Computed values

Formula  Space group  System  Functional  Remark  Result
KIrS2 (potassium iridium sulfide)  P6_3/mmc  -  DFT-LDA  doubtful: it includes the strain energy of another functional's geometry  formation energy per atom -0.87 eV atom⁻¹
RbTlPdF3Br  Pm  +2% biaxial strain in the (001) plane  evGW0@r2SCAN  -  theoretical band gap 4.72 eV